Calculated properties

1. PtAgZn6 (P-6m2): r²SCAN DOS(E<sub>F</sub>) (with SOC) 0.28 per eV per atom